First-principles data

r2SCAN run on Li₂RuNbO₆ [R3̄] finished: largest transfer integral within the frontier d-band manifold = 0.327 eV, energy spread of the frontier d-orbital levels = 0.13 eV, bandwidth W of the frontier d states = 1.90 eV, dimensionality of the network of ions linked by large transfer integrals = 2
r2SCAN run on Ruddlesden-Popper Sr₃Mo₂O₇ [I4/mmm] finished: largest transfer integral within the frontier d-band manifold = 0.424 eV, energy spread of the frontier d-orbital levels = 0.02 eV
r2SCAN run on rutile vanadium(IV) oxide finished: largest transfer integral within the frontier d-band manifold = 0.542 eV, energy spread of the frontier d-orbital levels = 3.06 eV, bandwidth W of the frontier d states = 6.07 eV, dimensionality of the network of ions linked by large transfer integrals = 3
r2SCAN run on MoOCl₂ (molybdenum oxide dichloride) [Immm] finished: largest transfer integral within the frontier d-band manifold = 0.674 eV, energy spread of the frontier d-orbital levels = 4.46 eV, bandwidth W of the frontier d states = 6.90 eV, dimensionality of the network of ions linked by large transfer integrals = 2